Computed values

Within DD-PBE0 on HSE06 geometries, fluorine substituting for carbon neighboring a missing carbon atom in 4H-SiC in P63mc, No. 186 (4H structure, complex on a C k-site and a second C k-site, net charge +2, spin state S = 1/2, approximate point group C1) is found to have a total spin-up minus spin-down population of the C atoms of 0.34 electrons, a total spin-up minus spin-down population of the F atoms of 0.00 electrons and a total spin-up minus spin-down population of the Si atoms of 0.66 electrons.